First-principles data

We ran HSE06 on orthorhombic ordered InGaGe₀.₅Si₀.₅As₂ (Imm2) and found that its theoretical band gap is 0.93 eV. When BeSiSb2 (I-42d) is calculated with HSE06, the theoretical band gap is 0.92 eV. We ran HSE06 on monoclinic TcGa₂Sn intermetallic (P2₁/c) and found that its theoretical least direct gap is 0.92 eV. We ran r2SCAN on ScHTe (P-6m2) and found that its bulk modulus is 80 GPa. When orthorhombic ordered LuI₀.₅Br₂.₅ (F222) (temperature: 300) is calculated with HSE06, the lattice thermal conductivity in its best direction at 300 K by the Boltzmann equation in HSE06 is 0.57 W/(m K), the mean lattice thermal conductivity with one isotope of each element at 300 K by the Boltzmann equation in HSE06 is 0.56 W/(m K), the share of the heat-carrying phonons' scattering that is by four-phonon collisions at 300 K by the Boltzmann equation in HSE06 is 24.6 %, the free path beyond which half of the heat is carried at 300 K by the Boltzmann equation in HSE06 is 28.2 nm, the lattice thermal conductivity along a at 300 K by the Boltzmann equation in HSE06 is 0.55 W/(m K) and the lattice thermal conductivity along b at 300 K by the Boltzmann equation in HSE06 is 0.57 W/(m K). When IrSbTe (P213) (temperature: 900, bands: hse06, carriers: holes, doping: 19) is calculated with strained cells' levels (r²SCAN, without spin-orbit coupling), the holes' deformation potential is 1.5 eV. When monoclinic RhSiSe (P2₁/c) (carriers: holes) is calculated with HSE06 with spin-orbit coupling where it matters, at 300 K, the density-of-states mass of the holes in HSE06 is 0.86 mₑ. When orthorhombic NiZn₂ intermetallic (Pnma) is calculated with r2SCAN, the theoretical band gap is 0.00 eV.